Within r2SCAN+D3(BJ)-ATM, CaZnO2 in R3m (R3m order with 38% unlike pairs) is found to have an energy relative to the R-3m order with 25% unlike pairs of -5.282 meV/atom.

Within SCAN, ScAlN₂ in R3̄m (12% unlike-species pairs, R3̄m ordering) (remark: doubtful: it includes the strain energy of another functional's geometry) is found to have an energy relative to the R-3m order with 25% unlike pairs of 3.502 meV/atom.